Calculated properties

LAK with a full core hole on r2SCAN geometries run on amorphous In-Ga-Zn oxide (In:Ga:Zn = 2:1:1), random O atom, defect-free (remark: such values missed their lab check; a learned potential made the glass) finished: normalized first moment of the O K-edge absorption spectrum over 528–548 eV (1 eV broadening, calibrated to the measured ZnO peak, 8-site average for O bound to 2 In, 1 Ga and 1 Zn) = 538.53 eV, mean O K-edge centroid energy for O bonded to 3 In (6 sites, 528–548 eV window, 1 eV broadening, calibrated against the experimental ZnO peak) = 538.18 eV, site-averaged O K-edge NEXAFS centroid for the 7 atoms with a first coordination shell of 3 In and 1 Ga (528–548 eV window, 1 eV broadening, calibrated to the experimental peak position of ZnO) = 538.38 eV, site-averaged O K-edge NEXAFS centroid for the 7 atoms with a first coordination shell of 3 In and 1 Zn (528–548 eV window, 1 eV broadening, calibrated to the experimental peak position of ZnO) = 538.23 eV, mean O K-edge centroid energy for O bonded to 4 In (7 sites, 528–548 eV window, 1 eV broadening, calibrated against the experimental ZnO peak) = 538.22 eV, site-averaged O K-edge NEXAFS centroid for the 6 atoms with a first coordination shell of 1 In and 2 Ga (528–548 eV window, 1 eV broadening, calibrated to the experimental peak position of ZnO) = 538.56 eV